First-principles data

## Ta2CoAl3 in R-3m, +0.5% uniaxial strain along [11-20]
r2SCAN results
theoretical band gap: 0.00 eV

## ScCuOSe in P4/nmm, on the lattice of ScCuOS
HSE06 results
theoretical band gap: 2.49 eV